Calculated properties

4H-SiC, Sc-on-Si substitution next to a B-on-C substitution, 4H polytype, charge -1, spin 1/2, on the hexagonal site of C and the quasi-cubic site of Si, about Cs symmetry, nucleus: Sc with 3 C at 2.11 to 2.15 Å and 1 B at 2.15 Å, part of the defect, 2.15 Å from the atom with the most spin | r2SCAN on HSE06 geometries (remark: transition-metal guests' couplings missed their lab check; the orbital term is left out, and may be large) | Fermi contact hyperfine coupling of ⁴⁵Sc 265 MHz | axial ⁴⁵Sc HFC parameter b (A<sub>∥</sub> = A<sub>iso</sub> + 2b) 33.0 MHz